Calculated properties

When an interstitial iodine atom (I_{i}) in TiAlN2 (I4_1/amd) (I replaces N and the displaced N goes off-lattice (lowest-energy site), neighbours 3 Al/3 Ti/11 N) is calculated with r²SCAN, the q_Bader(I) is -0.84 e and the iodine atomic volume V from Bader partitioning is 20.6 Å³.
We ran r2SCAN on r2SCAN+rVV10 geometries on an I atom (in H2ISi; bonded to Si; accepting 2 H bonds from O) of reacted SiH2I2 (split into H2ISi (on O) and I (on Ti)) on hydroxylated anatase TiO2(001) slab with 4.7 terminally bound OH per nm² of surface (adsorbate coverage of 0.78 per nm²) (remark: the real surface's full reconstruction is left out; other products may be lower) and found that its I Bader charge (ground state) is -0.60 e, its Bader charge of I with the core hole (hole charge included) is 0.11 e and its ΔN_Bader of the adsorbate (core-hole state minus ground state, overestimates charge transfer) is 0.18.
We ran r2SCAN on r2SCAN+rVV10 geometries on an I atom (bonded to Ti, and to 2 Mo of the surface; one of 2 alike) of intact adsorbed TiI4 on adsorbate-free Mo(110) (adsorbate coverage of 0.89 per nm²) (remark: partly dissociated, with a bond stretched by over 18%; at best metastable, as a reacted form is lower) and found that its I Bader charge (ground state) is -0.55 e, its Bader charge of I with the core hole (hole charge included) is -0.11 e and its ΔN_Bader of the adsorbate (core-hole state minus ground state, overestimates charge transfer) is 0.71.
We ran r2SCAN on r2SCAN+rVV10 geometries on an I atom (bonded to Ti, and to Ir of the surface) of intact adsorbed TiI4 on adsorbate-free Ir(111) (adsorbate coverage of 0.98 per nm²) (remark: partly dissociated, with a bond stretched by over 18%; at best metastable, as a reacted form is lower) and found that its I Bader charge (ground state) is -0.35 e, its Bader charge of I with the core hole (hole charge included) is 0.02 e and its ΔN_Bader of the adsorbate (core-hole state minus ground state, overestimates charge transfer) is 0.79.
We ran r2SCAN on r2SCAN+rVV10 geometries on an I atom (bonded to Ti, and to 3 Ru of the surface; one of 2 alike) of intact adsorbed TiI4 on adsorbate-free Ru(0001) (adsorbate coverage of 0.99 per nm²) (remark: partly dissociated, with a bond stretched by over 18%; at best metastable, as a reacted form is lower) and found that its I Bader charge (ground state) is -0.31 e, its Bader charge of I with the core hole (hole charge included) is -0.01 e, its ΔN_Bader of the adsorbate (core-hole state minus ground state, overestimates charge transfer) is 0.78 and its difference between the highest and lowest initial-state I 3d5/2 shifts of like atoms is 0.13 eV.
We ran r2SCAN on r2SCAN+rVV10 geometries on an I atom (bonded to Zr of the surface; accepting 2 H bonds from O) of reacted HI (split into I (on Zr) and H (on O)) on hydroxylated m-ZrO2(-111) at a bridging OH coverage of 4.5 nm⁻² (adsorbate coverage of 0.75 per nm²) (remark: other products may be lower) and found that its I Bader charge (ground state) is -0.69 e, its Bader charge of I with the core hole (hole charge included) is 0.06 e and its ΔN_Bader of the adsorbate (core-hole state minus ground state, overestimates charge transfer) is 0.25.